DFT results

| formula | symmetry | system | method | result |
|---|---|---|---|---|
| monoclinic La₂OsFeSi₄ | Pm, monoclinic | - | GGA-PBEsol | density of states within about 0.4 eV of the Fermi level 0.615 states/eV per atom |
| TaSiTe | P4/nmm | sheet, 3 layers | MS-PBEl | density of states within about 0.2 eV of the Fermi level 0.420 states/eV per atom |
| Pt2AuSn4 | R-3m | (10-11) surface, 11.3 Å film | HSE | density of states within about 0.2 eV of the Fermi level 0.266 states/eV per atom |
| Pd2AgZn | P4/mmm | - | GGA-PBEsol | bulk modulus 159 GPa |